Calculated properties

DFT-HSE06 run on wurtzite gallium(III) nitride, substitutional S impurity at the N site adjacent to a substitutional Fe impurity at the Ga site (S_N–Fe_Ga), charge 0, spin 2, about Cs symmetry, nucleus: Ga with 4 N at 1.91 to 1.97 Å, 3.15 Å from the atom with the most spin, mean of 2 alike (remark: the isotropic part lacks core polarization) finished: isotropic hf interaction constant a of ⁶⁹Ga = 14.5 MHz, Ga-69 dipolar hyperfine constant A_dip (A∥ = A_iso + 2A_dip) = 0.90 MHz